Computed values

Task: estimate the r²SCAN result for Ag2AuVSe4 (space group P-42m) (remark: doubtful: the cell and its end members may not have kept one structure).
Answer: energy of mixing from Au3VSe4 and Ag3VSe4 in the P-43m structure -0.402 meV/atom

Q: What does SCAN+rVV10 give for AgAu2VSe4 (space group P-42m) (remark: doubtful: the cell and its end members may not have kept one structure)?
A: The energy of mixing from Au3VSe4 and Ag3VSe4 in the P-43m structure is -0.585 meV/atom.